Ag2InSnSb2 in Cm by DFT-HSE06 => calculated band gap Eg 0.00 eV